crystal, system, functional, remark, "reaction energy of polarization switching, E_final − E_initial, without dopant rearrangement [meV per formula unit]", half the switched polarization along c [μC/cm2]
HfO2 (polar orthorhombic Pca2₁) doped with Mg on 6.25% of the cation sublattice and charge-balanced by vacancies on 3.12% of O sites, "(111) film at 0% biaxial strain, one quasi-random Hf30Mg2O62 cell, uniform polarization reversal with the polar and spacer layers swapping roles", DFT-PBEsol, not checked against measurements, 37.4, 46.6
Hf0.5Zr0.5O2 (polar orthorhombic Pca2₁) doped with Cr on 12.5% of the cation sublattice and charge-balanced by vacancies on 3.12% of O sites, "stress-free, one quasi-random Hf14Zr14Cr4O62 cell, uniform polarization reversal through the tetragonal structure", r2SCAN+rVV10, not checked against measurements; the tetragonal structure is distorted, 17.9, 43.3